Simulation summary

Calculations on W_4 adsorbed on TMS-functionalized α-cristobalite SiO$_{2}$(101) (2.4 O-TMS and 2.4 OH groups per nm²) with r2SCAN+rVV10 (remark: this method missed its lab check; reactions weren't searched for, so a lower one may exist) yield a relative energy of the surface-bond-cleaving geometry versus the lowest-lying intact geometry of -3.52 eV.
Calculations on a C atom (bonded to 3 H and C; one of 3 alike) of intact adsorbed tBuNH2 on amorphous HfO2 with 6.7 OH per nm² (coverage 0.84 per nm²) with PBEsol ΔSCF on r2SCAN+rVV10 geometries (remark: not checked against measurements; one small patch, and a learned potential made the glass) yield a core-level C 1s binding-energy shift (relative to C bonded to 3 H and C in gaseous tBuNH2) of -0.93 eV.